Simulation summary

one-shot HSE06 on r2SCAN+rVV10 orbitals and geometries gives a slab model of the orthorhombic Pca21 ZrO2 (110) surface (free-standing, 8 cation layers) (c as the polar axis, uptake of 3 H2O per surface in a 37 Å² cell) (remark: not checked against measurements; sensitive to the arrangement of H) a change in ionization potential relative to the bare film (from the bulk VBM, averaged over both surfaces) of -0.23 eV.
RPBE//rev-vdW-DF2 predicts that atomic O coadsorbed with Cp on Mo(110) (Cp preadsorbed at 2.3 per nm²) (simulation cell of 1.75 nm² in the surface plane) (remark: the same calculation in rev-vdW-DF2 missed its lab check on clean surfaces; the clean surface's cell may differ in width) has an adsorption energy penalty vs. the clean surface (positive = weaker binding) of 0.11 eV.
ωB97M-V//r2SCAN+rVV10 gives the etch step (*NH)(*O)2SiF + H(g) → (*O)2SiHF + *NH• (H• breaking the Si-N back bond, from the Si side; NH in place of one of the site's O neighbours) on α-cristobalite SiO2(101) with a single-silanol density of 4.9 × 10^14 cm⁻² (lateral cell area of 1.63 nm²) (remark: not checked against measurements) an energy of adsorption before the reaction step (negative if bound) of 0.02 eV.
optB88-vdW//r2SCAN+rVV10 gives MoCl5 adsorbed on a full inhibitor layer of 1,3-dimethylimidazol-2-ylidene (bound by IMe → C5H7N2* + ½ H2; 3.4 per nm²) on clean tungsten (110) surface (lateral cell area: 1.48 nm²) (remark: not checked against measurements) a molecular adsorption energy (negative if bound) of -2.77 eV.
HSE06 + Boltzmann transport with a constant relaxation time gives LaPd5 (space group No. 191) (DFT-r2SCAN optimised crystal structure) (remark: the same calculation in r2SCAN missed its lab check on Hall coefficients for a constant mean free path) an ordinary R_H (B ∥ a, B → 0, 295 K) of -1.01 ×10⁻¹⁰ m³/C, a low-field ordinary Hall coefficient R_H at 295 K for B ∥ c of 0.899 ×10⁻¹⁰ m³/C and a direction-averaged ordinary low-field Hall coefficient R_H at 295 K (negative for electrons) of -0.373 ×10⁻¹⁰ m³/C.
HSE06 ΔSCF on r2SCAN geometries predicts that an O atom (of a hydroxyl; neighbours Zn at 1.96 Å (which has 5 O), Zn at 2.10 Å (4 O), In at 2.25 Å (5 O); H at 0.978 Å; 0.98 Å from the defect) at interstitial H (charge -1; as a hydroxyl; nearest metals Zn at 2.4 Å, In at 2.6 Å, In at 2.6 Å, Zn at 2.8 Å and In at 3.2 Å) in non-crystalline InGaZnO4 (remark: a learned potential made the glass; it may ionize in a larger cell; metals trap two of the electrons, and in HSE06 such forms are almost never as stable as charge +1; includes a lasting rearrangement of the glass; without the cell's charged background, about 0.2 eV higher per unit of positive charge) has an O 1s chemical shift in binding energy, referenced to the average of all O sites in the defect-free film of 1.29 eV.
DD-PBE0 on HSE06 geometries predicts that C on the O site in ordered Hf0.5Zr0.5O2 (space group No. 7) (polar orthorhombic phase, Hf and Zr in alternate (001) planes, charge -1, spin 1/2, on the O site with 2 Hf and 2 Zr at a mean 2.19 Å, about C1 symmetry, nucleus: O with 2 Hf at 2.08 to 2.11 Å and 1 Zr at 2.14 Å, 4.27 Å from the atom with the most spin) (remark: this charge is never the stable one) has an isotropic part of the ¹⁷O hyperfine tensor of -9.59 MHz, a ¹⁷O dipolar hyperfine coupling T (A∥ = a_iso + 2T) of -2.76 MHz, an eQV_zz/h at the ¹⁷O nucleus of 1.75 MHz and a Voronoi atomic spin population ρ of 0.016 electrons.
r2SCAN+rVV10 gives the band of the torsion of OH bonded to Hf (mixed with the motion of the slab's own bonds; one mode per cell) at the reacting site before the step O-H* + WF6 → O-WF5* + HF on OH-covered monoclinic HfO2(-111) (2.3 terminal OH nm⁻², 2.3 bridging OH nm⁻²) (lateral cell size 1.3 nm²) (remark: such values missed their lab check in r2SCAN+rVV10; less sure, as it couples to atoms that were held) a vibrational frequency in the harmonic approximation of 552 1/cm.
HSE06-D3(BJ)//r2SCAN+rVV10 with a ωB97M-V cluster correction predicts that the etch step (*Ge)2(*GeH)Si(OH) + HCl(g) → (*Ge)2(*GeH)SiCl + H2O(g) (HCl replacing OH) on slab of Si0.5Ge0.5(100) with OH and H bonded to the Si and Ge atoms of each dimer, respectively, on alternating sides of the row (cleavage of the 1.66 Å bond of the Si initially coordinated by O at 1.66 Å and Ge at 2.39, 2.39 and 2.46 Å, cell area 1.22 nm²) (remark: r2SCAN+rVV10 missed its lab check on barriers; one random arrangement of the alloy) has an activation energy E_a with respect to the adsorbed reactant state of 0.80 eV, an E(TS) − E(separated reactants) of 0.40 eV and a ΔE‡_rev (adsorbed products → TS) of 1.03 eV.
r2SCAN+rVV10 gives tetragonal P42/nmc Hf0.5Zr0.5O2 with Cr substituting 18.8% of the cation sites and charge-compensating vacancies on 4.69% of the O sites (stress-free, Hf13Zr13Cr6O61 SQS supercell, one configuration) (remark: not checked against measurements; the tetragonal cell is distorted, and is tetragonal only on average) an average high-frequency dielectric constant ε_∞ of 4.97.
HSE06 hybrid DFT predicts that hydrogen interstitial (H_i) in a-In-Ga-Zn-O with In:Ga:Zn = 2:3:1 (174-atom cell, configuration 5, Fermi energy at the conduction band edge, ½H2 reference) (remark: a learned potential made the glass; not checked against measurements; includes a lasting rearrangement of the glass) has a minimum formation energy across sites in the -1 charge state (O–H configuration with two electrons trapped nearby) of 0.35 eV.
LAK on r2SCAN geometries predicts that an O atom (neighbours Ga at 1.83 Å (which has 3 O), Zn at 1.95 Å (4 O), Zn at 1.97 Å (4 O); 2.77 Å from the defect) at an O vacancy (charge +1; the missing O was bonded to 1 In, 1 Ga and 2 Zn; nearest metals Ga at 1.9 Å, Zn at 1.9 Å, In at 2.1 Å, Zn at 2.4 Å and In at 3.3 Å) in amorphous In-Ga-Zn oxide (In:Ga:Zn = 1:1:2) (remark: not checked against measurements; a learned potential made the glass; it may ionize in a larger cell; this form is never the stable one in HSE06) has an isotropic ¹⁷O hyperfine constant a_iso of -49.9 MHz, a principal ¹⁷O HFCC (smallest in magnitude) of -38.7 MHz, a ¹⁷O HFC tensor principal value of intermediate magnitude of -39.0 MHz and a ¹⁷O hyperfine principal value (largest in magnitude) of -71.8 MHz.
r2SCAN+rVV10 gives the reaction Si-C + HF → Si-F + H-C of one molecule with one Si-C bond in hydrogenated amorphous silicon carbide (SiC:H) with 42% H (modelled as Si40C44H60) (at one 1.9 Å bond picked for a low transition state, with the attacked Si bonded to 4 C, and the leaving C to 4 Si at angles of 84°, 104° and 136° to the bond, in the product) (remark: the glass is a bond-switching model) an interatomic distance from the attacked Si center to the leaving-group C of 3.04 Å, a Si–F distance (attacked atom to the molecule's F) of 1.66 Å, a distance d(F–H) between the molecule's F and the H being transferred of 1.95 Å and a distance d(C–H) between the leaving and transferred atoms of 1.09 Å.
r2SCAN meta-GGA predicts that Au solute in MoSi2 (space group No. 139) (rich conditions defined by equilibrium with the elemental solids or by vacancy formation energies falling to zero, other intermetallic or compound phases disregarded) (remark: this method missed its lab check; may not be converged with the cell's size; this route is in doubt) has an activation energy for Mo-vacancy-mediated diffusion at equilibrium under Mo-rich conditions, referenced to the most stable site of 11.91 eV, an equilibrium activation energy for diffusion by the Si vacancy mechanism, relative to its most stable site (Mo-rich limit) of 2.66 eV, an equilibrium activation energy for diffusion by the Mo vacancy mechanism, relative to its most stable site (Si-rich limit) of 8.39 eV and an activation energy for Si-vacancy-mediated diffusion at equilibrium under Si-rich conditions, referenced to the most stable site of 3.36 eV.
HSE06 hybrid DFT gives Cr on Ti's site in rutile TiO2 (space group P42/mnm) (remark: a charge may not be stable; this method missed its lab check on levels) a 300 K emission peak width (FWHM) for capture of a CBM electron by the 0 charge state of 0.67 eV.
optB88-vdW//rev-vdW-DF2 predicts that RuCl4(g) + 2 CH3OH(g) → Ru(s) + 2 HCHO(g) + 4 HCl(g) (remark: this method missed its lab check, putting depositions too far uphill) has a reaction energy without zero-point or thermal corrections of 0.59 eV, a Gibbs free energy of reaction at 200 °C and 1 bar partial pressure of each gas of -1.73 eV, a Gibbs free energy of reaction at 300 °C and 1 bar partial pressure of each gas of -2.11 eV and a Gibbs free energy of reaction at 400 °C and 1 bar partial pressure of each gas of -2.49 eV.
RPBE gives diffusion of the Si self-interstitial along the Σ11 (113)[1-10] symmetric tilt grain boundary in fluorite CoSi2 (remark: not checked against measurements; may depend on the cell's width; the defect's lowest form includes an antisite, and might come apart) a minimum migration barrier over directions, relative to the bulk value of -1.49 eV and a migration barrier in the easiest direction minus the bulk's, plus the segregation energy of -1.86 eV.
Experiment gives Si (Fd-3m) a defect level above the valence band of 0.58 eV (for Ta, donor). DD-r2SCAN gives Ta on Si's site in diamond cubic Si (space group Fd-3m) (in its lowest form at each charge) a transition level ε(+/0) measured from the VBM of 0.29 eV, a pressure coefficient of the (+1/0) transition level relative to the valence band maximum of 56 meV/GPa and a pressure coefficient of the depth of the (+1/0) charge transition level below the conduction band edge of -73 meV/GPa.
ωB97M-V//ωB97X-D3(BJ) gives the gas-phase dissociation CoCl(CO)3⁺ → CoCl(CO)2 + CO⁺ (remark: not checked against measurements; a ground state's spin is unsure) a dissociation energy (T = 0 K) of 6.80 eV.
PBEsol ΔSCF on HSE06 geometries predicts that an O atom (bonded to 3 Al at 1.79 to 1.90 Å; 3.4 Å from the defect's centre; 3.8 Å into the amorphous Al2O3 from the interface) at an O vacancy (charge +2; 4.4 Å into the amorphous Al2O3 from the interface) in a stack of a-Al2O3/a-SiO2 stack (remark: atoms' shifts narrowly missed their lab check; one small model of the interface; includes a wider rearrangement of the stack) has an O 1s BE shift (reference: mean peak position inside the amorphous Al2O3, defect absent) of 1.10 eV, an O 1s core-level shift in the initial-state approximation, relative to the average for atoms inside the amorphous Al2O3 in the absence of the defect of 1.19 eV and a screening contribution to the O 1s binding-energy shift with respect to the average inside the a-Al2O3 without the defect of -0.09 eV.
r2SCAN+rVV10 predicts that the etch step HCl(g) → Cl (on 1 Ga) + H (on 1 As) (HCl splitting its H-Cl bond, starting over Ga and As) on clean (110) facet of GaAs (periodic slab with a lateral area of 1.35 nm²) has a change in outward dipole moment per cell from the initial surface to the transition state of -0.12 e Å and a change Δp in the outward component of the cell's electric dipole moment from the starting surface to the final state with products adsorbed of -0.18 e Å.
LAK on r2SCAN geometries predicts that an O atom (bonded to 3 Ga; 3.70 Å from the defect) at interstitial H (charge -1; as a hydroxyl; nearest metals Ga at 2.6 Å, Ga at 2.6 Å, Ga at 2.8 Å, Ga at 2.9 Å and Ga at 3.1 Å) in amorphous Ga2O3 (remark: such values missed their lab check; a learned potential made the glass; metals trap two of the electrons, and in HSE06 such forms are almost never as stable as charge +1; includes a lasting rearrangement of the glass) has a C_Q(¹⁷O) of 5.35 MHz.
r2SCAN+SOC gives Ir3La (space group No. 166) (DFT-r2SCAN optimised crystal structure) a v_F (Fermi-surface average) of 2.17 ×10⁵ m/s.
harmonic transition-state theory on optB88-vdW//rev-vdW-DF2 predicts that the elementary step AlBrCl2* → AlBrCl* + Cl* on the Al-terminated (110) surface of γ-TiAl (remark: the same calculation in rev-vdW-DF2 missed its lab check on barriers) has a log10 of the rate constant of the forward reaction in s⁻¹ at 200 °C of 10.6, a log10 of the rate constant of the forward reaction in s⁻¹ at 300 °C of 11.0, a log10 of the rate constant of the forward reaction in s⁻¹ at 400 °C of 11.3, a log10 k_b (s⁻¹ per site, unit coverages) at 300 °C of 11.8 and a log10 γ at 300 °C, γ = reaction probability per gas-surface collision of 0.0.